Simulation summary

| compound | space group | system | functional | remark | surface energy [J m-2] |
|---|---|---|---|---|---|
| CaGeRhSi₂ (100) | No. 107 | 4.2 Å thick film | SCAN+rVV10 | doubtful: it includes the strain energy of another functional's geometry | 1.31 |
| Ag₃Au₂ (001) | No. 12 | 13.6 Å thick film | EAM (force field) | - | 1.13 |
| AuMg₂Y (100) | No. 63 | 10.9 Å thick film | r2SCAN+SOC | doubtful: it includes the strain energy of another functional's geometry | 1.13 |
| CrTiSiN | R3m | (11-20) surface, 8.7 Å film | DFT (r2SCAN) | - | 1.68 |
| IrV₅ (100) | No. 65 | 4.3 Å thick film | PET-MAD-S 1.6 (machine-learned potential) | - | 2.79 |
| Al₄GaN₂P₃ (100) | No. 119 | 3.6 Å thick film | DFT (PBEsol) | - | 0.80 |
| Co₃MoTi₄ (110) | No. 123 | 6.4 Å thick film | HSE12 | doubtful: it includes the strain energy of another functional's geometry | 2.24 |
| Rb2TiF5 | Immm | (100) surface, 10.0 Å film | DFT (r2SCAN) | doubtful: the cells may differ in a second way, such as a distortion that only some of them made, so their differences needn't come from the stated change | 0.41 |
| BeHg₃Te₄ (100) | No. 121 | 6.3 Å thick film | DFT (PBEsol) | - | 0.44 |
| Au₂I₄RbTl (001) | No. 23 | 13.0 Å thick film | SCAN+rVV10 | doubtful: it includes the strain energy of another functional's geometry | 0.16 |
| Heusler NbNi2Ga | Fm-3m | (110) surface, 4.2 Å film | DFT (r2SCAN) | - | 1.97 |
| caesium tetrachloroaluminate (100) | No. 62 | 17.5 Å thick film | DFT-LDA | doubtful: it includes the strain energy of another functional's geometry | 0.16 |
| AsIrTe (010) | No. 29 | 12.3 Å thick film | rev-vdW-DF2 | doubtful: it includes the strain energy of another functional's geometry | 1.11 |
| Pd₂Si₂Y (100) | No. 139 | 8.2 Å thick film | r2SCAN+SOC | - | 1.68 |
| La2PdGa10 | I4/mmm | (101) surface, 8.6 Å film | PET-OMat-S (machine-learned potential) | - | 0.74 |
| AuCa₂Sr (110) | No. 99 | 10.6 Å thick film | PET-MAD-S 1.6 (machine-learned potential) | - | 0.54 |
| Mg₄Pt₃ (0001) | No. 166 | 7.1 Å thick film | hybrid DFT (HSE06) | doubtful: it includes the strain energy of another functional's geometry | 0.92 |
| C₃Ta₂Y₂ (001) | No. 12 | 16.3 Å thick film | HSE12s | doubtful: it includes the strain energy of another functional's geometry | 1.97 |
| Bi3GaO6 | P21/c | (001) surface, 12.2 Å film | DFT (r2SCAN) | doubtful: the cells may differ in a second way, such as a distortion that only some of them made, so their differences needn't come from the stated change | 0.61 |
| GaIn₃PSb₃ (11-20) | No. 160 | 6.6 Å thick film | hybrid DFT (HSE06) | doubtful: it includes the strain energy of another functional's geometry | 0.47 |
| Ag₂CuInSe₄ (100) | No. 121 | 14.2 Å thick film | r2SCAN+SOC | doubtful: it includes the strain energy of another functional's geometry | 0.30 |
| W6Ag | R-3 | (11-20) surface, 11.9 Å film | hybrid DFT (HSE06) | doubtful: it includes the strain energy of another functional's geometry | 4.41 |
| nickel monosilicide (110) | No. 59 | 8.8 Å thick film | DFT (r2SCAN) | - | 1.00 |
| CaCuIn | P-62m | (10-10) surface, 19.1 Å film | hybrid DFT (HSE06) | doubtful: it includes the strain energy of another functional's geometry | 0.88 |